DFT results

Compound, Symmetry, Case, Theory, Remark, Result, expt.
Mg6IrAg2, P-3m1, on the lattice of Mg6IrRh2, DFT-PBEsol, -, 300 K lattice-scattering resistivity in the basal plane 6.142 μΩ·cm; phonon contribution to the c-axis resistivity at 300 K 7.825 μΩ·cm; e-ph coupling constant 0.227; mean free path of electrons at 300 K 18.62 nm, -
WPtCu, "P4/nmm, No. 129", -, DFT-r2SCAN, -, 300 K lattice-scattering resistivity in the basal plane 9.743 μΩ·cm; phonon contribution to the c-axis resistivity at 300 K 23.46 μΩ·cm; e-ph coupling constant 0.290; mean free path of electrons at 300 K 13.23 nm, -
IrNiSn₄, "P4/mmm, No. 123", in the unit cell of CoNiSn₄, DFT-r2SCAN, -, 300 K lattice-scattering resistivity in the basal plane 8.925 μΩ·cm; phonon contribution to the c-axis resistivity at 300 K 11.06 μΩ·cm; e-ph coupling constant 0.214; mean free path of electrons at 300 K 19.62 nm, -
CoCuAl4, R-3m, on the lattice of PtCuAl4, DFT-PBEsol, -, 300 K lattice-scattering resistivity in the basal plane 9.716 μΩ·cm; phonon contribution to the c-axis resistivity at 300 K 14.53 μΩ·cm; e-ph coupling constant 0.351; mean free path of electrons at 300 K 9.996 nm, -
Zr₃Ti₃Ge₂Si, "P6̄2m, No. 189", -, DFT-r2SCAN, -, 300 K lattice-scattering resistivity in the basal plane 80.25 μΩ·cm; phonon contribution to the c-axis resistivity at 300 K 25.45 μΩ·cm; e-ph coupling constant 0.252; mean free path of electrons at 300 K 5.736 nm, -
W3MoAl2C2, P3m1, on the lattice of Nb3MoAl2C2, DFT-r2SCAN, -, 300 K lattice-scattering resistivity in the basal plane 38.74 μΩ·cm; e-ph coupling constant 1.052; mean free path of electrons at 300 K 2.485 nm, -
Hf₂CSn, "R3m, No. 160", -, DFT-r2SCAN, -, 300 K lattice-scattering resistivity in the basal plane 10.65 μΩ·cm; phonon contribution to the c-axis resistivity at 300 K 35.81 μΩ·cm; e-ph coupling constant 0.333; mean free path of electrons at 300 K 11.21 nm, -
D022 VNi₃, -, -, DFT-PBEsol, -, 300 K lattice-scattering resistivity in the basal plane 14.12 μΩ·cm; phonon contribution to the c-axis resistivity at 300 K 13.48 μΩ·cm; e-ph coupling constant 0.189; mean free path of electrons at 300 K 9.279 nm, -
alpha-ditungsten carbide, "P3̄m1, No. 164", -, DFT-PBEsol, -, 300 K lattice-scattering resistivity in the basal plane 17.57 μΩ·cm; phonon contribution to the c-axis resistivity at 300 K 10.25 μΩ·cm; e-ph coupling constant 0.677; mean free path of electrons at 300 K 5.382 nm, W2C (hexagonal): resistivity = 81 μΩ cm; W2C (phase not stated): resistivity = 76 μΩ cm
YAlGe, P-62m, -, DFT-PBEsol, doubtful, 300 K lattice-scattering resistivity in the basal plane 120.3 μΩ·cm; phonon contribution to the c-axis resistivity at 300 K 80.49 μΩ·cm; e-ph coupling constant 0.406; mean free path of electrons at 300 K 4.503 nm, -
TaCuGa₂, "P4/mmm, No. 123", -, DFT-r2SCAN, -, 300 K lattice-scattering resistivity in the basal plane 8.657 μΩ·cm; phonon contribution to the c-axis resistivity at 300 K 7.424 μΩ·cm; e-ph coupling constant 0.194; mean free path of electrons at 300 K 20.49 nm, -
WC-type molybdenum phosphide, -, -, DFT-PBEsol, -, 300 K lattice-scattering resistivity in the basal plane 11.42 μΩ·cm; phonon contribution to the c-axis resistivity at 300 K 8.331 μΩ·cm; e-ph coupling constant 0.268; mean free path of electrons at 300 K 11.23 nm, -
Sc₄HfCd, "P4/mmm, No. 123", -, DFT-r2SCAN, -, 300 K lattice-scattering resistivity in the basal plane 69.23 μΩ·cm; phonon contribution to the c-axis resistivity at 300 K 221.1 μΩ·cm; e-ph coupling constant 0.670; mean free path of electrons at 300 K 1.933 nm, -
TiNbAlC, P-3m1, -, DFT-r2SCAN, -, 300 K lattice-scattering resistivity in the basal plane 14.26 μΩ·cm; phonon contribution to the c-axis resistivity at 300 K 116.0 μΩ·cm; e-ph coupling constant 0.198; mean free path of electrons at 300 K 12.05 nm, TiNbAlC (P63/mmc): resistivity = 78 μΩ cm (300 K)
MgTi₂B₆, "P6/mmm, No. 191", in the unit cell of MgSc₂B₆, DFT-r2SCAN, -, 300 K lattice-scattering resistivity in the basal plane 18.68 μΩ·cm; phonon contribution to the c-axis resistivity at 300 K 25.79 μΩ·cm; e-ph coupling constant 0.368; mean free path of electrons at 300 K 8.190 nm, -
PtAu, P4/mmm, 1 + 1 superlattice, DFT-PBEsol, -, 300 K lattice-scattering resistivity in the basal plane 5.384 μΩ·cm; phonon contribution to the c-axis resistivity at 300 K 5.376 μΩ·cm; e-ph coupling constant 0.256; mean free path of electrons at 300 K 17.29 nm, "Au0.5Pt0.5 (alloy): resistivity = 43.5 μΩ cm (quenched single-phase solid solution, approximate maximum near 50% Au)"
Ta₄Nb₃W, "P4/mmm, No. 123", -, DFT-r2SCAN, -, 300 K lattice-scattering resistivity in the basal plane 15.17 μΩ·cm; phonon contribution to the c-axis resistivity at 300 K 23.39 μΩ·cm; e-ph coupling constant 0.958; mean free path of electrons at 300 K 3.403 nm, -
PdNiIn₃, "P3m1, No. 156", -, DFT-r2SCAN, -, 300 K lattice-scattering resistivity in the basal plane 7.164 μΩ·cm; phonon contribution to the c-axis resistivity at 300 K 11.02 μΩ·cm; e-ph coupling constant 0.197; mean free path of electrons at 300 K 19.35 nm, -
Hf₄AlC₂Se, "P6̄m2, No. 187", -, DFT-r2SCAN, -, 300 K lattice-scattering resistivity in the basal plane 13.92 μΩ·cm; phonon contribution to the c-axis resistivity at 300 K 35.23 μΩ·cm; e-ph coupling constant 0.155; mean free path of electrons at 300 K 19.18 nm, -
BaLaZn4, P6/mmm, -, DFT-PBEsol, doubtful, 300 K lattice-scattering resistivity in the basal plane 79.61 μΩ·cm; phonon contribution to the c-axis resistivity at 300 K 398.3 μΩ·cm; e-ph coupling constant 1.935; mean free path of electrons at 300 K 1.942 nm, -
CaZnSi, "I4₁md, No. 109", -, DFT-r2SCAN, -, 300 K lattice-scattering resistivity in the basal plane 29.28 μΩ·cm; phonon contribution to the c-axis resistivity at 300 K 131.8 μΩ·cm; e-ph coupling constant 0.382; mean free path of electrons at 300 K 5.646 nm, -
CuInSn, R-3m, -, DFT-r2SCAN, -, 300 K lattice-scattering resistivity in the basal plane 8.616 μΩ·cm; phonon contribution to the c-axis resistivity at 300 K 8.088 μΩ·cm; e-ph coupling constant 0.400; mean free path of electrons at 300 K 13.79 nm, -
NbVP, "P6̄2m, No. 189", -, DFT-r2SCAN, doubtful, 300 K lattice-scattering resistivity in the basal plane 115.4 μΩ·cm; phonon contribution to the c-axis resistivity at 300 K 64.19 μΩ·cm; e-ph coupling constant 0.266; mean free path of electrons at 300 K 4.245 nm, -
Ta4W3, P6/mmm, -, DFT-r2SCAN, -, 300 K lattice-scattering resistivity in the basal plane 39.39 μΩ·cm; phonon contribution to the c-axis resistivity at 300 K 28.12 μΩ·cm; e-ph coupling constant 0.668; mean free path of electrons at 300 K 5.353 nm, -
La₃Te₂S, "P3̄m1, No. 164", 4 GPa, DFT-PBEsol, -, 300 K lattice-scattering resistivity in the basal plane 30.86 μΩ·cm; phonon contribution to the c-axis resistivity at 300 K 26.77 μΩ·cm; e-ph coupling constant 0.354; mean free path of electrons at 300 K 6.051 nm, -
Ti₂SiN, "R3m, No. 160", -, DFT-r2SCAN, -, 300 K lattice-scattering resistivity in the basal plane 8.392 μΩ·cm; phonon contribution to the c-axis resistivity at 300 K 60.91 μΩ·cm; e-ph coupling constant 0.246; mean free path of electrons at 300 K 12.32 nm, -
Nb₂W₂CN₃, "P3m1, No. 156", -, DFT-r2SCAN, -, 300 K lattice-scattering resistivity in the basal plane 13.85 μΩ·cm; phonon contribution to the c-axis resistivity at 300 K 119.9 μΩ·cm; e-ph coupling constant 0.474; mean free path of electrons at 300 K 6.554 nm, -
HfTi3Ga2N2, P3m1, on the lattice of HfV3Ga2N2, DFT-r2SCAN, -, 300 K lattice-scattering resistivity in the basal plane 15.55 μΩ·cm; phonon contribution to the c-axis resistivity at 300 K 39.73 μΩ·cm; e-ph coupling constant 0.270; mean free path of electrons at 300 K 9.523 nm, -
TaHfW₃, "I4mm, No. 107", in the unit cell of TaNbW₃, DFT-r2SCAN, -, 300 K lattice-scattering resistivity in the basal plane 8.464 μΩ·cm; phonon contribution to the c-axis resistivity at 300 K 15.48 μΩ·cm; e-ph coupling constant 0.452; mean free path of electrons at 300 K 8.223 nm, -
Y3HfAl8, P3m1, on the lattice of Sc3HfAl8, DFT-PBEsol, -, 300 K lattice-scattering resistivity in the basal plane 28.42 μΩ·cm; phonon contribution to the c-axis resistivity at 300 K 39.40 μΩ·cm; e-ph coupling constant 0.300; mean free path of electrons at 300 K 7.323 nm, -
Ir₄RhAl₅, "P4/m, No. 83", -, DFT-r2SCAN, -, 300 K lattice-scattering resistivity in the basal plane 5.187 μΩ·cm; phonon contribution to the c-axis resistivity at 300 K 6.218 μΩ·cm; e-ph coupling constant 0.124; mean free path of electrons at 300 K 71.72 nm, -
MgRh₂B₂, "I4/mmm, No. 139", in the unit cell of MgCo₂B₂, DFT-PBEsol, -, 300 K lattice-scattering resistivity in the basal plane 5.950 μΩ·cm; phonon contribution to the c-axis resistivity at 300 K 12.27 μΩ·cm; e-ph coupling constant 0.169; mean free path of electrons at 300 K 24.27 nm, -